Calculated properties

baddeleyite-type hafnium oxide, titanium in an interstitial position (Tiᵢ), total spin moment of 0 μB in the +4 charge state and 1 μB in the +3 charge state
functional: HISS
remark: the host also self-traps holes; such values missed their lab check
vertical emission energy if radiative (hole capture at charge +3): 0.88 eV
vertical photoionization energy (hole release from charge +4): 3.87 eV

diamond cubic Si (Fd-3m), In on Si's site next to a vacancy of Si, net spin 1 μB at charge 0 and 2 μB at charge -1
functional: DD-r2SCAN
remark: it has rearranged away from the named sites; the spin is unsure; such values missed their lab check
vertical emission energy if radiative (electron capture at charge 0): 0.54 eV
vertical photoionization energy (electron release from charge -1): 0.60 eV
vertical emission energy if radiative (hole capture at charge -1): 0.54 eV
vertical photoionization energy (hole release from charge 0): 0.61 eV

baddeleyite (zirconia), rhenium at the zirconium position (ReZr), total magnetic moment 0 μB for q = -3 and 1 μB for q = -4, metastable configuration at q = -3
functional: DD-r2SCAN
remark: one charge is never the lowest (negative U); a lower electronic state was found; the host also self-traps holes; such values missed their lab check
vertical emission energy if radiative (hole capture at charge -4): 3.49 eV
vertical photoionization energy (hole release from charge -3): 5.50 eV

beta-gallium oxide, manganese at the gallium position (MnGa), Ga sublattice position coordinated by 6 O atoms, mean separation 2.00 Å, total spin magnetization 3 μB (charge state +1), 4 μB (charge state 0)
functional: HSE
remark: the host also self-traps holes; such energies were too low in their lab check
vertical emission energy if radiative (hole capture at charge 0): 0.86 eV
vertical photoionization energy (hole release from charge +1): 3.46 eV